DFT results

Calculations on the nitrogen-fluorine pair (N$_{O}$–F$_{O}$) in rutile tin dioxide [P4$_2$/mnm] with HSE06 (remark: F_O–N_O(+5) may not be converged; the host may rearrange around F_O–N_O(+5); N_O(+4) may not be converged; the host may rearrange around N_O(+4)) yield a binding energy (> 0 is attractive) for (F$_{O}$-N$_{O}$)$^{5+}$ from F$_{O}^{1+}$ + N$_{O}^{4+}$ of -0.99 eV.